Computed values

LDA run on Al₄CoNb₂ (Cm) finished: mean density of states in a window of roughly ±0.2 eV centred on EF = 0.620 states/eV per atom, degree of spin polarisation around EF = -5.72 %, maximum site-projected spin moment = 0.334 μB
PBEsol run on Ta2WMo5 (I4/mmm) finished: lowest zone-centre optic mode frequency (negative when imaginary) = 120.1 cm⁻¹
HSE06+D3(BJ) run on C₂CuN₃ (Cmcm), +1.2% [001]/[100] shear strain finished: electron band mass = 0.38 m_e
PET-OMat-S (machine-learned potential) run on CoFe₄Ni₂Pd (I4/mmm) finished: bulk modulus B = 149 GPa
LDA run on L12 Co₃Ta, uniaxial [111] strain of +3% finished: calculated energy band gap = 0.0 eV
HSE06 run on PdCo2PtGe2 (Amm2), at 1.5 GPa finished: total magnetic moment per atom = 0.0 Bohr magnetons per atom
r²SCAN run on AsBi₂S₆SbSe₂ (P1) finished: volume = 30 Å^3/atom
TM run on Ni₅PdSe₂Te₆ (R3m) finished: mean density of states in a window of roughly ±0.4 eV centred on EF = 0.614 states/eV per atom